When the gas-phase protolysis Ni(acac)2 + HCl → Ni(acac)Cl + Hacac (Hacac: acetylacetone (enol), acac: acetylacetonate) is calculated with transition-state theory with Eckart tunneling on ωB97M-V//ωB97X-D3(BJ) (ωB97X-V for some structures) (remark: this method missed its lab check on rates; a ground state's spin is unsure; overstated, as the saddle lies below the reactants), the log₁₀[k∞(100 °C)/(cm³ molec⁻¹ s⁻¹)] is -11.6, the log₁₀[k∞(200 °C)/(cm³ molec⁻¹ s⁻¹)] is -11.9, the log₁₀[k∞(300 °C)/(cm³ molec⁻¹ s⁻¹)] is -12.1 and the log₁₀[k∞(400 °C)/(cm³ molec⁻¹ s⁻¹)] is -12.2.
When the band of the rock of CH3 bonded to O (6 modes per cell) at the reacting site after the step O-H* + Hf(OMe)4 → O-Hf(OMe)3* + MeOH on hydroxylated α-Al2O3(0001) surface with 15.3 bridging OH groups per nm² (slab model with a cell area of 1.4 nm²) is calculated with GGA-PBEsol (remark: not checked against measurements; the product may have lower forms; rough, from few k-points), the integrated IR absorption intensity per cell, summed over both in-plane polarisations is 180 km/mol.
We ran transition-state theory on r2SCAN+rVV10 on the reaction NH2* + tBuCOOH → O2CtBu* + NH3 (tBuCOOH = pivalic acid) on amorphous Si3N4 with 4.3 NH2 and 4.3 NH per nm² (1.16 nm² cell, gas at 10 Pa) (remark: this method missed its lab check on sticking probabilities; its edge-sharing tetrahedra may be unusually reactive; one patch of a glass that a learned potential made; the slab has a lower form) and found that its Arrhenius parameter Ea for the rate constant from the adsorbed state at 250 °C is 0.85 eV, its log10 of the pre-exponential factor for the reaction from the adsorbed state in s⁻¹ at 250 °C is 13.1, its lg(k/s⁻¹) for the reaction starting from the adsorbed state, 250 °C is 4.9, its log10(k_rev/s⁻¹) at 250 °C is 6.1 and its log10 of the reactive uptake coefficient at 250 °C is -3.2.
When the As-Be pair (AsGa–BeGa) in zinc-blende gallium arsenide (space group F-43m) (Cs geometry, charge q = -1) is calculated with PBEsol at r2SCAN's lattice, the Be–As separation averaged over 4 neighbours of the defect's beryllium atom (64-site supercell, single-k-point sampling) is 2.286 angstrom.
We ran ωB97M(2)//PBE0-D3(BJ) on the gas-phase reaction CH3CHCCCH2 → CH2CHCCCH2 + H and found that its 298 K enthalpy of reaction is 324.6 kJ/mol.
We ran RPBE on Au4 cluster adsorbed on the bare theta-TaN(0001) surface with Ta termination (unreacted with the surface) (remark: the same calculation in r2SCAN+rVV10 missed its lab check) and found that its energy of the heaped or upright form less the flat-lying form is 0.94 eV.
We ran HSE on the B-C pair (B_Si–C_i) in 4H-silicon carbide (4H polytype, charge 0, spin 1/2, on the hexagonal site of Si, about Cs symmetry, nucleus: C with 1 B at 1.46 Å and 2 C at 1.52 Å, part of the defect and with the most spin) and found that its carbon-13 contact hyperfine coupling is 84.9 MHz, its b(¹³C) (where A∥ = a + 2b) is 61.0 MHz, its ∫(ρ↑ − ρ↓) dV over the atom's Voronoi cell is 0.594 electrons, its s-projected spin magnetization within the atom's PAW sphere is 0.023 electrons and its local p-channel spin population (PAW-sphere projection) is 0.334 electrons.
When antiperovskite AlCY3 (r2SCAN-relaxed structure) is calculated with r2SCAN + SOC + Boltzmann transport with a constant mean free path (remark: not checked against measurements; its Fermi surface is small, so slight doping could change this greatly), the transverse orbital magnetoresistance ratio averaged over three axes for field times mean free path of 100 T nm is 6.7 %, the transverse orbital magnetoresistance ratio averaged over three axes for field times mean free path of 1000 T nm is 200 %, the three-axis-averaged longitudinal orbital magnetoresistance at Bλ = 100 T·nm is 1.3 % and the three-axis-averaged longitudinal orbital magnetoresistance at Bλ = 1000 T·nm is 10 %.